Simulation summary

When Hf$_2$Nb$_2$Si$_4$TaTi in P2/m is calculated with r2SCAN+D3(BJ), the E$_{form}$ is -0.84 eV/atom. We ran PET-OMat-S (machine-learned potential) on BaAgBr3 in C2/m and found that its E$_{form}$ is -1.58 eV/atom. We ran MS1 on ClCsF$_2$ in R$\bar{3}$m and found that its E$_{form}$ is -1.74 eV/atom. We ran RPA@r2SCAN on lanthanum fluorosulfide in P$\bar{6}$m2 and found that its E$_{form}$ is -3.31 eV/atom. When Sb4SeTe5 in C2/m is calculated with r2SCAN+SOC (remark: doubtful: it includes the strain energy of another functional's geometry), the E$_{form}$ is -0.08 eV/atom. When AtNaO$_3$ in R3c is calculated with optB88-vdW (remark: doubtful: it includes the strain energy of another functional's geometry), the E$_{form}$ is -1.17 eV/atom. When Ag2CaPbCl6 in R3 is calculated with PBEsol, the E$_{form}$ is -1.25 eV/atom. When Ag$_2$F$_6$GaLi in Fm$\bar{3}$m is calculated with r2SCAN, the E$_{form}$ is -2.30 eV/atom. We ran PBEsol+SOC on Pd$_2$Ta$_3$ in I4/mmm (remark: doubtful: it includes the strain energy of another functional's geometry) and found that its E$_{form}$ is -0.30 eV/atom. When Cd$_4$Se$_5$Zn in I$\bar{4}$ is calculated with r2SCAN, the E$_{form}$ is -0.78 eV/atom. We ran PBEsol on GeLi$_2$Se$_3$ in Cc and found that its E$_{form}$ is -0.76 eV/atom. When Br$_2$F$_4$Rb$_2$Te in I4/mmm is calculated with MS2, the E$_{form}$ is -2.01 eV/atom.